Simulation summary

fluorinated TiO2(110) (rutile, rearranged, with terminal F and μ-F) + 1.7 adsorbed HF per nm² (1.15 nm² surface cell) was studied in r2SCAN+rVV10 (remark: a rebuilt layer, which a real surface needn't reach; from a provisional projection; sensitive to the slab's thickness), where its initial-state average ICOHP of the back bonds to Ti left unbroken, for surface O that gains 1 added H neighbours equals -4.62 eV and its ICOHP_avg,after of retained O–Ti back bonds for surface O coordinated by 1 added H equals -2.54 eV.

Within DD-PBE0 on HSE06 geometries, C substituting for Al in α-alumina (No. 167) (charge 0, spin 1/2, about C3 symmetry, nucleus: C with 3 O at 1.40 Å, part of the defect and with the most spin) is found to have a ¹³C Fermi contact term a of 557 MHz, a b(¹³C) (where A∥ = a + 2b) of 83.1 MHz and a spin density integrated over the atom's Voronoi cell of 0.724 electrons.

Within rev-vdW-DF2, substitutional Al at a lattice site 0.7 Å below the stepped Rh(211) surface (remark: this method missed its lab check on pure metals) is found to have a substitution energy of Al for Rh relative to bulk Al and bulk Rh of -2.31 eV and an impurity segregation energy, E(this site) − E(same site type 4.5 Å deep) of -0.67 eV.

an isolated Na⁰–Ca⁰ atom pair (lowest electronic state found, head-on collision, vs. center-of-mass energy) was studied in scalar-relativistic r2SCAN (remark: not checked against measurements), where its closest-approach distance at 1 eV equals 2.442 Å, its closest-approach distance at 3 eV equals 1.952 Å, its closest-approach distance at 10 eV equals 1.519 Å, its closest-approach distance at 30 eV equals 1.205 Å, its closest-approach distance at 100 eV equals 0.862 Å and its closest-approach distance at 300 eV equals 0.609 Å.

Within RPBE on r2SCAN geometries, Ru substituting for Co in cobalt disilicide (No. 225) (Δμ_i ≤ 0 and vacancy E_f ≥ 0 as the only bounds on the rich limits, no limits from other compounds) (remark: not checked against measurements) is found to have a solution energy of Ru under Co-rich conditions, relative to bulk Ru of 0.75 eV and a solution energy of Ru under Si-rich conditions, relative to bulk Ru of -0.49 eV.

The initial uptake of tricarbonyl(trimethylenemethane)ruthenium after the inhibitor acetylacetone (enol) (100 Pa; a layer with a one-molecule gap in each cell wherever it stays) on amorphous Si3N4 bearing 4.3 NH2 and 4.3 NH nm⁻² compared with amorphous SiO2 bearing 4.1 OH nm⁻² (under 10 Pa of precursor) was studied in transition-state theory on optB88-vdW//r2SCAN+rVV10 (no better than guessing on published processes) (remark: r2SCAN+rVV10 missed its lab check on sticking probabilities; first steps on ideal surfaces, not a film's selectivity; one patch of a glass that a learned potential made; the reference surface relaxed to a lower form; the slab has a lower form; this approach missed its lab check on selectivity), where its log10(R_Si3N4/R_SiO2) for uptake at 150 °C equals -12.0.

Within HISS, one N atom replacing one O atom in amorphous In-Ga-Zn oxide (In:Ga:Zn atomic ratio 1:4:1) (site: O, original neighbors: Zn 1.96 Å, Zn 1.98 Å, Ga 2.02 Å, In 2.17 Å) (remark: a learned potential made the glass; not checked against measurements, and a related check on crystals missed; one site in one model) is found to have an energy of reaction of ½N2 with the oxygen vacancy of charge 0 to give a filled site of charge -1 (Fermi level at the bottom of the conduction band, negative if energetically favourable) of -1.02 eV and an energy of reaction of ½N2 with the oxygen vacancy of charge +2 to give a filled site of charge -1 (Fermi level at the bottom of the conduction band, negative if energetically favourable) of -2.14 eV.

the gas-phase reaction Sn(NEt2)4 + HF → SnF(NEt2)3 + HNEt2 was studied in transition-state theory on PBE0-D3(BJ) (remark: not checked against measurements; the reactants first form a complex; the barrier from the reactants' complex may be much higher), where its log10 of the effective first-order rate constant in s⁻¹ for 100 Pa of coreactant at 300 °C equals 6.7 and its log10 of the effective first-order rate constant in s⁻¹ for 100 Pa of coreactant at 400 °C equals 6.0.

C on O's site in HfZrO4 (Pc) (polar orthorhombic phase, Hf and Zr in alternate (001) planes, charge +1, spin 1/2, on the O site with 2 Hf and 2 Zr at a mean 2.19 Å, about C1 symmetry, nucleus: Zr with 7 O at 2.04 to 2.27 Å, 4.52 Å from the atom with the most spin) was studied in HSE (remark: this charge is never the stable one; the isotropic part is numerically unsure by about 3 MHz; the isotropic part lacks core polarization), where its ⁹¹Zr isotropic hyperfine coupling constant equals -7.98 MHz.

the gas-phase reaction SiCl2I2 → SiCl2I + I was studied in r2SCAN+rVV10//PBE0-D3(BJ), where its reaction enthalpy Δ_rH at T = 298 K equals 274.8 kJ mol⁻¹.

Within HSE06 on r2SCAN geometries, an O atom (bonded to 1 In and 2 Ga; to 2 In and 2 Ga without the defect; 3.25 Å from the defect) at an O vacancy (charge +2; the missing O was bonded to 1 In, 1 Ga and 2 Zn; nearest metals Zn at 1.8 Å, Zn at 1.8 Å, Ga at 2.7 Å, In at 3.0 Å and Zn at 3.0 Å) in a-InGaZnO4 model prepared by cooling at 3 K/ps (remark: such values missed their lab check; a learned potential made the glass; includes a lasting rearrangement of the glass) is found to have an electric quadrupole coupling constant C_Q of the O-17 nucleus of -4.69 MHz.

wurtzite Al0.75Sc0.25N with Be on 12.5% of the cation sites and compensating vacancies on 4.17% of the N sites (stress-free, one quasi-random Al30Sc12Be6N46 cell) was studied in HSE06 on r2SCAN+rVV10 geometries (remark: this method missed its lab check), where its calculated band gap (counting any defect levels) equals 3.33 eV.

Within r²SCAN, a Zn atom (neighbours O at 1.92, 1.98 and 2.06 Å; H at 1.74 Å; nearest metal Zn at 2.74 Å; 1.74 Å from the defect) at interstitial H (charge -1; as H on metal; nearest metals Zn at 1.7 Å, In at 2.3 Å, In at 2.4 Å, In at 2.5 Å and In at 3.0 Å) in amorphous In-Ga-Zn oxide (In:Ga:Zn = 4:1:1) (remark: such values missed their lab check; a learned potential made the glass; usually not the lowest form at this charge; includes a lasting rearrangement of the glass; the sign means little, as η is near 1) is found to have a ⁶⁷Zn NMR quadrupolar coupling parameter C_Q of 23.6 MHz and a η (EFG) of 0.89.

one V atom on a free-standing trigonal-prismatic (1H) NbS2 monolayer missing one S atom from its upper face (transition state for permeation through the layer) was studied in rev-vdW-DF2, where its sheet distortion energy (E_dist) equals 3.86 eV.

RuO4 adsorbed on amorphous SiO2 with 4.1 F per nm² (1.45 nm² cell) was studied in transition-state theory on r2SCAN+rVV10 (remark: not checked against measurements; one patch of a glass that a learned potential made; the slab has a lower form), where its Arrhenius activation energy of molecular desorption at 250 °C equals 0.40 eV, its log10 of the attempt frequency for molecular desorption in s⁻¹ at 250 °C equals 15.2, its base-10 logarithm of the rate constant for desorption of the intact molecule in s⁻¹ at 150 °C equals 10.4, its base-10 logarithm of the rate constant for desorption of the intact molecule in s⁻¹ at 250 °C equals 11.3, its base-10 logarithm of the rate constant for desorption of the intact molecule in s⁻¹ at 350 °C equals 11.9 and its base-10 logarithm of the rate constant for desorption of the intact molecule in s⁻¹ at 450 °C equals 12.3.

Within GGA-PBEsol, the band of the Si-H stretch of SiH bonded to three C (5 modes per cell) at the reacting site before the step Si-H* + HfCl4 → Si-HfCl3* + HCl on H-terminated 4H-SiC(0001) (one H per surface Si atom) (cell area 1.0 nm²) (remark: not checked against measurements; rough, from few k-points) is found to have a per-cell infrared absorption intensity summed over x and y in the surface plane of 0.0 km/mol.